Simulation summary

According to SOGGA11, Be3SeS2 (C2/m) (remark: doubtful: it includes the strain energy of another functional's geometry) has an energy of mixing ΔE_mix (reference states: BeSe and BeS, both in space group P3̄m1) of -1.064 meV per atom.